Calculated properties

- SnTe<sub>2</sub>Tl in P-3m1, #164, (0001) surface: r²SCAN+rVV10 surface energy σ 0.3 J m-2
- ClF<sub>47</sub>Mo<sub>8</sub> in I4mm, #107, (211) surface: r²SCAN+rVV10 surface energy σ 0.0 J m-2
- Au<sub>2</sub>BaS<sub>2</sub> in I4<sub>1</sub>/amd, #141, (103) surface: r²SCAN+rVV10 surface energy σ 0.6 J m-2
- Ag<sub>2</sub>CdGeSeTe<sub>3</sub> in P1, #1, (100) surface: r²SCAN+rVV10 (remark: perhaps lowered by a distortion) surface energy σ 0.4 J m-2
- Ca<sub>3</sub>O<sub>7</sub>Zr<sub>2</sub> in Cmcm, #63, (001) surface: r²SCAN+rVV10 (remark: may be polar) surface energy σ 3.0 J m-2
- GaZnZr<sub>6</sub> in Pm-3, #200, (201) surface: r2SCAN surface energy σ 1.9 J m-2
- double perovskite O<sub>6</sub>Sr<sub>2</sub>TaY, (11-3) surface: r2SCAN surface energy σ 1.3 J m-2
- Ca<sub>2</sub>CuPd<sub>3</sub> in R-3m, #166, (0001) surface: r²SCAN+rVV10 surface energy σ 1.4 J m-2
- MoTe in P6<sub>3</sub>/m, #176, (31-40) surface: r²SCAN+rVV10 surface energy σ 0.2 J m-2
- AgGaMg<sub>2</sub>Te<sub>4</sub> in I-42m, #121, (110) surface: r²SCAN+rVV10 surface energy σ 0.4 J m-2
- Ge<sub>2</sub>Nb<sub>3</sub> in P6<sub>3</sub>/mcm, #193, (10-10) surface: r2SCAN surface energy σ 2.0 J m-2
- BTi in Pnma, #62, (112) surface: r2SCAN surface energy σ 3.3 J m-2
- CaO<sub>3</sub>Sn in Pnma, #62, (110) surface: r2SCAN surface energy σ 1.4 J m-2
- L12 Fe<sub>3</sub>Ga in Pm-3m, #221, (221) surface: r2SCAN surface energy σ 2.2 J m-2
- Lu<sub>5</sub>Pb<sub>3</sub> in P6<sub>3</sub>/mcm, #193, (10-10) surface: r2SCAN surface energy σ 1.1 J m-2
- Ca<sub>3</sub>CuNi<sub>4</sub>O<sub>32</sub>S<sub>8</sub> in P-1, #2, (1-11) surface: r²SCAN+U surface energy σ 0.5 J m-2
- Y15CoO16(O2)8 in Cm, (120) surface: r2SCAN (remark: may be polar) surface energy σ 1.0 J m-2
- BaNbO<sub>6</sub>SrZr in F-43m, #216, (210) surface: r²SCAN+rVV10 surface energy σ 1.6 J m-2
- brannerite-type CdV2O6 in C2/m, (10-1) surface: r2SCAN surface energy σ 0.5 J m-2
- GeHfRh in P-62m, #189, (10-11) surface: r2SCAN surface energy σ 2.0 J m-2
- Ga<sub>2</sub>Mn<sub>2</sub>Sn in C2/m, #12, (111) surface: r2SCAN surface energy σ 0.8 J m-2
- MgPdSi in P6<sub>3</sub>/mmc, #194, (0001) surface: r2SCAN surface energy σ 0.8 J m-2
- Hf<sub>3</sub>K<sub>2</sub>Se<sub>6</sub> in C2/m, #12, (10-1) surface: r2SCAN surface energy σ 0.3 J m-2
- Sc5Te2 in Cmcm, (010) surface: PBEsol surface energy σ 1.0 J m-2
- ordered Ba<sub>0.5</sub>Ca<sub>0.5</sub>Te<sub>2</sub> in P4/nbm, #125, (102) surface: r²SCAN+rVV10 surface energy σ 0.6 J m-2
- Ga2SiTe in I-42d, (110) surface: r²SCAN+rVV10 surface energy σ 0.8 J m-2
- Tl2ThSe3 in P21/m, (10-2) surface: r²SCAN+rVV10 surface energy σ 0.3 J m-2
- ZrS in P63/mmc, (20-21) surface: r²SCAN+rVV10 surface energy σ 1.5 J m-2
- Ba<sub>2</sub>HfS<sub>4</sub> in I4/mmm, #139, (110) surface: r²SCAN+rVV10 surface energy σ 0.7 J m-2
- sarcopside-type Ni3(PO4)2 in P21/c, (101) surface: r²SCAN+U+rVV10 surface energy σ 1.0 J m-2
- Ca<sub>4</sub>OSn<sub>2</sub> in I4<sub>1</sub>/amd, #141, (001) surface: r²SCAN+rVV10 surface energy σ 0.5 J m-2
- CaPb<sub>15</sub>Te<sub>16</sub> in Im-3m, #229, (211) surface: r2SCAN surface energy σ 0.3 J m-2